Simulation summary

We ran DFT (r2SCAN) on Pb4HgTe5 (P3m1, no. 156) and found that its ion-clamped dielectric constant is 18.56. When RuPtBe2 (Fm-3m, no. 225) is calculated with DFT (r2SCAN), the magnetic moment per atom is 0.00 μB per atom.